Calculated properties

| Formula | System | Theory | Remark | Log10 of an upper bound on the high-pressure rate constant in s⁻¹ (200 °C) | Log10 of an upper bound on the high-pressure rate constant in s⁻¹ (300 °C) | Log10 of an upper bound on the high-pressure rate constant in s⁻¹ (400 °C) |
|---|---|---|---|---|---|---|
| gas-phase reaction [Ca(NEt2)2]2 → 2 Ca(NEt2)2 | - | a collision-limit estimate on PBE0-D3(BJ) | not checked against measurements | -3.7 | 0.6 | 3.6 |
| gas-phase reaction Zr(nBu)Cl3 → ZrCl3 + nBu | - | a collision-limit estimate on PBE0-D3(BJ) | not checked against measurements | -10.8 | -5.5 | -1.8 |
| gas-phase reaction Re(SiH3)(CO)5 → Re(CO)5 + SiH3 | - | a collision-limit estimate on r2SCAN-D4//PBE0-D3(BJ) | not checked against measurements | -10.1 | -5.1 | -1.6 |
| gas-phase reaction AlEt3(thf) → AlEt3 + THF | thf: tetrahydrofuran | a collision-limit estimate on PBE0-D3(BJ) | not checked against measurements | 8.7 | 10.5 | 11.7 |
| gas-phase reaction Ti(nPr)(NMe2)3 → Ti(NMe2)3 + nPr | - | a collision-limit estimate on r2SCAN-D4//PBE0-D3(BJ) | not checked against measurements | -7.0 | -2.3 | 1.0 |
| gas-phase reaction GaF3(OMe2) → GaF3 + Me2O | - | a collision-limit estimate on ωB97M-V//PBE0-D3(BJ) | not checked against measurements | 3.7 | 6.1 | 7.8 |
| gas-phase reaction Fe(CO)4(PF3) → Fe(CO)4 + PF3 | - | a collision-limit estimate on CCSD(T)//PBE0-D3(BJ) | not checked against measurements; a ground state's spin is unsure; a large T1 diagnostic | -1.5 | 2.3 | 4.8 |
| the gas-phase reaction SeMe(NEt2) → SeMe + NEt2 | - | a collision-limit estimate on ωB97M-V//PBE0-D3(BJ) | not checked against measurements | -2.0 | 1.6 | 4.2 |
| gas-phase reaction ZrCpF3 → ZrCpF2 + F | - | a collision-limit estimate on ωB97M-V//PBE0-D3(BJ) | not checked against measurements | -50.7 | -38.7 | -30.3 |
| the gas-phase reaction Ni(guan)2 → Ni(guan) + guan | guan: N,N'-diisopropyl-2-dimethylamidoguanidinato | a collision-limit estimate on ωB97M(2)//PBE0-D3(BJ) | not checked against measurements; a ground state's spin is unsure | -19.8 | -12.4 | -7.3 |
| gas-phase reaction La(dmap)3 → La(dmap)2 + dmap | dmap: 1-dimethylamino-2-propoxo | a collision-limit estimate on ωB97M-V//PBE0-D3(BJ) | not checked against measurements; the functionals disagree widely | -37.7 | -27.5 | -20.2 |
| gas-phase reaction RuCpMe(CO)2 → RuCp(CO)2 + Me | - | a collision-limit estimate on CCSD(T)//PBE0-D3(BJ) | not checked against measurements | -7.8 | -3.2 | 0.1 |
| gas-phase reaction Li(mmp) → Li + mmp | mmp: 1-methoxy-2-methyl-2-propoxo | a collision-limit estimate on ωB97M(2)//PBE0-D3(BJ) | not checked against measurements | -28.9 | -20.9 | -15.3 |
| gas-phase reaction AsH2I → AsH2 + I | - | a collision-limit estimate on CCSD(T)//PBE0-D3(BJ) | not checked against measurements | -5.7 | -2.0 | 0.6 |
| gas-phase reaction MnF3 → MnF2 + F | - | a collision-limit estimate on r2SCAN-D4//PBE0-D3(BJ) | not checked against measurements | -22.9 | -16.1 | -11.4 |
| the gas-phase reaction Ni(PMe3)2 → Ni(PMe3) + PMe3 | - | a collision-limit estimate on r2SCAN-D4//PBE0-D3(BJ) | not checked against measurements; a ground state's spin is unsure | -4.1 | -0.1 | 2.7 |